Computed values

## copper [Fm-3m], (111) cleavage through a layer of substitutional Bi on Cu sites, 1 Bi per primitive in-plane unit cell (planar density 18.09 × 10¹⁴ cm⁻²), electrically neutral cell, fracture plane between layers originally 2.06 Å apart
RPBE on rescaled r2SCAN geometries results
remark: not checked against measurements; the guests by themselves already part the crystal
change in the work of rigid separation from the pure host value, per bismuth atom: -0.60 eV
ideal cleavage strength (rigid separation, estimated at the opening where the r2SCAN stress peaks): 4.02 GPa
relative change in maximum cleavage stress with respect to the pristine crystal, estimated at the separation where the r²SCAN traction peaks: -76.8 %